DFT results

PBE gives MoN2Ru [P-6m2] (using the TiMoN2 cell parameters) a mean nearest-neighbour distance of 2.126 Å and a ⟨d⟩ from the Ru site to its 6 NNs of 2.252 Å.

MS2 predicts that Pb3Hf2TiO9 [P4/mmm] (at 8 GPa) has a computed min. direct gap of 1.938 eV.

HSE06@PBE gives alpha-quartz GeO2 [P3221] (+2.4% biaxial strain in the (0001) plane) a computed band gap Eg of 4.95 eV. Experiment gives unstrained GeO2 (hexagonal, quartz type, P3121) a band gap of 6.6 eV.

LDA predicts that AlBIn2N6Sc2 [Cm] has a me* of 0.24 mₑ.